DFT results

monoclinic Y6Ir2O [P21/c, #14] by r2SCAN meta-GGA => DOS at EF 0.76 per eV per atom
monoclinic PtSc6Se5 [C2/m, #12] by r2SCAN meta-GGA => density of states at the Fermi level with spin-orbit coupling 0.27 per eV per atom
YAgAs2 [P4/nmm] by r2SCAN meta-GGA => lightness (L*) 73, CIELAB a* 1, CIE b* 6, CIELAB chroma 6
CoAuSe4 [P2/m] by r2SCAN meta-GGA => ωp 0.62 eV, square root of the mean-square Fermi velocity 2.31 ×10⁵ m/s, ρ0 × λ 315 ×10⁻¹⁶ Ω m², smallest principal plasma frequency 0.37 eV, plasma frequency along the direction where it is highest 0.76 eV, resistivity scaling figure of merit ρλ for the best axis 226 ×10⁻¹⁶ Ω m²
orthorhombic ScZnGe [Pnma, #62] by r2SCAN meta-GGA => real part of the dielectric function at 633 nm 3.5, imaginary part of the relative permittivity at 633 nm 20
monoclinic LiSnF5 [C2/c, #15] by HSE06 hybrid DFT => computed direct band gap 7.26 eV, computed fundamental gap including spin–orbit effects 7.26 eV, computed direct band gap with SOC 7.26 eV
Fe2Ni8Rh [C2/m] by r2SCAN meta-GGA => mean atoms-in-molecules (AIM) charge on Fe 0.55 e, mean atoms-in-molecules (AIM) charge on Ni -0.07 e, mean atoms-in-molecules (AIM) charge on Rh -0.51 e
tetragonal Ni12Ga3Al [P4/mmm, #123] by r2SCAN meta-GGA => worst-axis ρ0λ 15.0 ×10⁻¹⁶ Ω m², spin polarization of the current 5 %